Simulation summary

| Compound | Symmetry | Theory | Remark | Mixing energy relative to SnSi7 and GeSi7 in the Cm structure [meV/atom] |
|---|---|---|---|---|
| Sn2GeSi21 | Cm | SCAN | doubtful: it includes the strain energy of another functional's geometry | -1.865 |